- HfPtSi in Pnma, #62: r²SCAN bulk modulus B0 206 GPa
- Ti₅Mn₂Pd₃ in R3̄m, #166: r²SCAN bulk modulus B0 105 GPa
- NaY₃FeOs₃O₁₄ in R3̄m, #166: r²SCAN+U bulk modulus B0 182 GPa
- Mg₂VO₃ in P3̄m1, #164: r²SCAN+U bulk modulus B0 172 GPa